Computed values

Within PBE+D3(BJ), Ag₅CuSb₂ (Pm, no. 6) is found to have a DOS within ~0.2 eV of EF of 0.244 states/eV per atom.